Q: What does HSE give for oxygen vacancy near the HfSiO$_{4}$/Si(001) interface (at 7.4 Å from interface 2 into a-HfSiO$_{4}$ (bottom Si(001) face / a-HfSiO$_{4}$), site bonded to 1 Hf plus 1 Si) (remark: one site in one model; a metastable level; this method missed its lab check)?
A: The transition level above valence band of Si (+1/0) is 0.04 eV, the transition level below conduction band of Si (+1/0) is 1.08 eV, the transition level above valence band of amorphous HfSiO4 (+1/0) is 3.19 eV and the transition level below conduction band of amorphous HfSiO4 (+1/0) is 2.71 eV.

Task: estimate the HISS result for a Si dangling bond (backed by three Si, a centre of the Pb family) with added O near the interface of SiO$_{2}$/Si(001) (model 3) (0.9 angstroms inside the silicon from interface 1) (remark: one site in one model; one charge is only metastable; a lower structure may be missing; the passivant also bonds to other atoms; includes a wider rearrangement of the stack; its rebonding leaves an atom further out short of a bond; the same calculation in HSE06 missed its lab check).
Answer: transition level above valence band of Si (0/-1) 1.51 eV